Computed values

- Ni3Pt [P4/mmm], (110) face, t_film = 7.4 Å: EAM (force field) surface energy per unit area 2.22 J m-2
- NiPtSi [I-4m2], (100) face, t_film = 7.8 Å: DFT-PBE density of states N(E) averaged over approximately EF ± 0.2 eV 0.519 states/eV per atom
- 6H-lead iodide, Se-for-I substitution (site 3 of 6), 1/24 substitution: rVV10 total spin moment ms of the cell 1 μ_B, highest spin magnetic moment among all atomic sites 0.299 μ_B
- Ta3CN2 [Imm2], (010) face, t_film = 9.0 Å: DFT-PBEsol mean distance to the closest neighbouring atom 2.039 Å, slab thickness between the outermost nuclei 8.154 Å, minimum atomic pair distance r_min 1.963 Å
- FeB [Cmcm], (001) surface, 7.4 Å film: DFT-PBEsol surface energy per unit area 3.47 J m-2
- CoFe3 [Pmma], (100) face, t_film = 4.0 Å: DFT (LDA) total magnetic moment per atom 2.38 Bohr magnetons per atom
- B1 lead sulfide, (001) face, t_film = 11.8 Å: DFT-PBE ionization energy 4.48 eV; vs experimental value: PbS (Fm-3m): ionisation energy = 5 eV (photoemission threshold)
- In2Sc5N7 [C2/m]: DFT-PBEsol lattice constant a 13.97 Å, b-axis lattice constant 3.212 Å, c-axis length 7.801 Å
- Sn4S7Se [Pm], Bi-for-Sn substitution (site 4 of 4), 1/8 substitution: PET-OMat-S+D3(BJ) (machine-learned potential) substitutional energy 1.20 eV
- orthorhombic tridymite (SiO2) [C2221], (110) surface, 13.2 Å film: PBE+D3(BJ) (remark: doubtful: it includes the strain energy of another functional's geometry) surface energy per unit area 1.85 J m-2; vs experimental value: SiO2 (phase not stated): mean surface energy = 0.287 J/m² (surface free energy in vacuo)
- Zn5S2Te3 [R3m]: AM05 hole eff. mass (directional harmonic avg.) 0.218 mₑ
- quartz-type germanium dioxide, (0001) face, t_film = 7.6 Å: DFT-PBEsol mean distance to the closest neighbouring atom 1.758 Å, slab thickness between the outermost nuclei 5.557 Å, minimum atomic pair distance r_min 1.728 Å